DFT results

1. monoclinic MnZn4 [No. 12]: r²SCAN largest sphere-integrated spin magnetisation 3.72 μB